DFT results

formula	symmetry	system	functional	remark	result
TaSbO5	Pm, #6	neutral antisite antimony on the tantalum sublattice (Sb_{Ta}), 28-atom cell, chemical potentials of the pure elements	MACE-MPA-0 (machine-learned potential)	doubtful	defect formation energy 5.63 eV
LiNbO3-type TaLiO3	-	(11-20) surface, d_slab = 7.7 Å	DFT-PBEsol	-	mean distance to the nearest neighbour 1.903 Å; distance between the film's outermost nuclei 7.618 Å; shortest distance between two atoms 1.793 Å
Al3CuGd	I4mm, #107	(100) surface, d_slab = 6.2 Å	DFT-PBEsol	-	density of states within about 0.2 eV of the Fermi level 0.781 states/eV per atom; spin polarisation near the Fermi level -2.23 %; largest spin moment on one atom 6.839 μB
ordered PbS0.8Te0.2	C2/m, #12	(100) surface, d_slab = 12.4 Å	PW91	doubtful: it includes the strain energy of another functional's geometry	surface energy 0.33 J/m2